Relaxed structures from a DFT study of gaseous GeH3(hmds); name: (bis(trimethylsilyl)amino)germane

They can include metastable forms and fragments. An ion may have rearranged or come apart. Learned potentials proposed many of the starting structures.

The neutral form of GeH3(hmds) (6 C, 1 Ge, 21 H, 1 N and 2 Si atoms, singlet), relaxed in ωB97X-D3(BJ):
31
pbc="F F F"
Ge 2.341 -0.676 -0.373
H 2.268 -1.973 -1.204
H 3.023 0.41 -1.22
H 3.172 -0.934 0.895
C 1.281 2.791 -0.262
Si 0.136 1.378 -0.71
C 0.124 1.148 -2.57
C -1.589 1.875 -0.177
N 0.651 -0.09 0.066
Si -0.4 -1.235 0.842
C -1.608 -1.962 -0.393
C -1.342 -0.481 2.274
C 0.625 -2.64 1.546
H 1.301 2.94 0.83
H 0.928 3.728 -0.724
H 2.315 2.624 -0.6
H 1.117 0.87 -2.957
H -0.184 2.075 -3.081
H -0.584 0.353 -2.856
H -2.339 1.089 -0.347
H -1.623 2.165 0.883
H -1.89 2.752 -0.773
H -1.065 -2.47 -1.206
H -2.245 -1.189 -0.849
H -2.27 -2.702 0.087
H -2.151 0.19 1.954
H -1.797 -1.287 2.873
H -0.666 0.087 2.933
H -0.052 -3.352 2.045
H 1.177 -3.2 0.776
H 1.347 -2.285 2.297

The cation of GeH3(hmds) (6 C, 1 Ge, 21 H, 1 N and 2 Si atoms, charge +1, doublet), relaxed in ωB97X-D3(BJ):
31
pbc="F F F"
Ge 1.257 -1.687 -1.389
H 0.261 -2.312 -2.36
H 1.873 -2.683 -0.417
H 2.29 -0.782 -2.058
C 2.019 -0.435 1.867
Si 0.225 -0.714 1.455
C -0.869 0.499 2.328
C -0.371 -2.455 1.718
N 0.199 -0.47 -0.351
Si -0.516 0.957 -1.234
C -0.45 0.613 -3.057
C 0.648 2.324 -0.739
C -2.271 1.18 -0.676
H 2.133 -0.543 2.958
H 2.697 -1.157 1.39
H 2.34 0.584 1.6
H -1.936 0.311 2.143
H -0.697 0.364 3.409
H -0.642 1.548 2.093
H 0.296 -3.221 1.299
H -0.432 -2.627 2.806
H -1.382 -2.599 1.307
H 0.568 0.468 -3.448
H -1.069 -0.25 -3.344
H -0.867 1.495 -3.572
H 0.643 2.517 0.343
H 1.679 2.114 -1.058
H 0.321 3.247 -1.247
H -2.778 1.811 -1.425
H -2.815 0.223 -0.637
H -2.358 1.678 0.297

The anion of GeH3(hmds) (6 C, 1 Ge, 21 H, 1 N and 2 Si atoms, charge -1, doublet), relaxed in ωB97X-D3(BJ):
31
pbc="F F F"
Ge 2.405 -0.763 -0.921
H 2.047 -2.053 -1.727
H 3.968 -0.572 -1.437
H 2.711 -1.291 0.523
C -1.667 2.007 -0.276
Si 0.08 1.398 -0.695
C 1.219 2.471 0.368
C 0.366 1.911 -2.489
N 0.291 -0.258 -0.464
Si -0.477 -1.299 0.617
C -0.121 -0.885 2.43
C 0.024 -3.099 0.366
C -2.368 -1.312 0.46
H -2.434 1.48 -0.867
H -1.748 3.086 -0.493
H -1.902 1.86 0.791
H 1.064 2.247 1.437
H 1.029 3.547 0.209
H 2.276 2.264 0.134
H 1.392 1.657 -2.802
H -0.332 1.376 -3.154
H 0.216 2.996 -2.626
H -0.489 0.126 2.674
H 0.967 -0.899 2.609
H -0.598 -1.6 3.124
H 1.095 -3.256 0.562
H -0.557 -3.751 1.042
H -0.172 -3.413 -0.673
H -2.795 -2.12 1.081
H -2.823 -0.363 0.783
H -2.667 -1.492 -0.586

The neutral form of GeH2(hmds) (6 C, 1 Ge, 20 H, 1 N and 2 Si atoms, doublet), relaxed in ωB97X-D3(BJ):
30
pbc="F F F"
Ge 2.459 0.565 0.732
H 3.448 -0.196 -0.189
H 2.633 2.09 0.493
C -0.897 -2.274 1.051
Si 0.316 -1.508 -0.152
C -0.39 -1.539 -1.887
C 1.846 -2.589 -0.132
N 0.723 0.131 0.29
Si -0.426 1.45 0.243
C -0.232 2.379 -1.37
C -0.141 2.612 1.684
C -2.195 0.85 0.384
H -1.895 -1.818 1.009
H -1.009 -3.348 0.827
H -0.524 -2.184 2.084
H -0.637 -2.572 -2.184
H -1.306 -0.937 -1.983
H 0.348 -1.147 -2.606
H 2.576 -2.306 -0.904
H 1.537 -3.629 -0.327
H 2.357 -2.575 0.844
H -0.443 1.72 -2.228
H 0.795 2.759 -1.482
H -0.921 3.238 -1.422
H -0.169 2.063 2.639
H 0.819 3.145 1.624
H -0.941 3.369 1.707
H -2.48 0.118 -0.385
H -2.395 0.41 1.372
H -2.857 1.724 0.269

The cation of GeH2(hmds) (6 C, 1 Ge, 20 H, 1 N and 2 Si atoms, charge +1, singlet), relaxed in ωB97X-D3(BJ):
30
pbc="F F F"
Ge 2.24 0.439 1.101
H 3.243 -0.687 1.279
H 2.595 1.833 1.587
C -0.764 -2.36 1.018
Si 0.312 -1.537 -0.25
C -0.496 -1.377 -1.912
C 1.913 -2.477 -0.428
N 0.712 0.138 0.353
Si -0.486 1.503 0.166
C -0.346 2.149 -1.567
C -0.024 2.839 1.382
C -2.175 0.855 0.578
H -1.748 -1.884 1.125
H -0.931 -3.407 0.718
H -0.278 -2.374 2.007
H -0.709 -2.395 -2.28
H -1.45 -0.833 -1.893
H 0.17 -0.895 -2.643
H 2.661 -1.953 -1.045
H 1.677 -3.419 -0.951
H 2.372 -2.76 0.531
H -0.656 1.419 -2.327
H 0.684 2.466 -1.794
H -0.993 3.035 -1.672
H 0.078 2.472 2.416
H 0.885 3.396 1.107
H -0.849 3.571 1.386
H -2.525 0.061 -0.095
H -2.229 0.489 1.614
H -2.885 1.694 0.488

The anion of GeH2(hmds) (6 C, 1 Ge, 20 H, 1 N and 2 Si atoms, charge -1, singlet), relaxed in ωB97X-D3(BJ):
30
pbc="F F F"
Ge 2.216 1.309 0.847
H 2.858 0.255 1.877
H 3.037 0.717 -0.414
C 0.809 -1.199 -2.088
Si 0.688 -1.279 -0.204
C 2.18 -2.241 0.413
C -0.775 -2.43 0.169
N 0.531 0.264 0.492
Si -0.788 1.327 0.365
C -2.425 0.467 -0.043
C -0.576 2.608 -1.005
C -1.103 2.255 1.973
H 1.666 -0.568 -2.376
H 0.943 -2.199 -2.537
H -0.103 -0.75 -2.516
H 2.167 -3.256 -0.022
H 3.122 -1.744 0.142
H 2.157 -2.328 1.512
H -1.013 -2.42 1.246
H -0.503 -3.464 -0.107
H -1.688 -2.165 -0.384
H -2.709 -0.274 0.72
H -2.395 -0.04 -1.021
H -3.221 1.232 -0.088
H 0.327 3.212 -0.825
H -0.458 2.105 -1.98
H -1.448 3.282 -1.066
H -1.331 1.544 2.785
H -0.209 2.828 2.262
H -1.954 2.951 1.871
